DFT results

## InP (space group F-43m), Ge on P's site at the In core of the 30° Shockley partial, Burgers vector 1/6⟨112⟩, line along ⟨110⟩, glide plane (111), core structure: glide set, with its core atoms paired along the line, one defect per 16.7 Å of line
r²SCAN results
distance from Ge to its nearest atom (at the core, charge +1): 2.52 Å
Löwdin charge of Ge (at the core, charge +1): -0.38 e
distance of its best site from the core's centre (charge +1): 2.3 Å
excess Voronoi volume of its best site in the clean core (charge +1): 0.0 %

## extra Ge atom in phosphosilicate glass with one P to eight Si, charge +2 e, most stable site in each amorphous cell, cell-averaged
r²SCAN results
remark: this method missed its lab check; the glass is a bond-switching model
distance from Ge to its nearest atom: 1.77 Å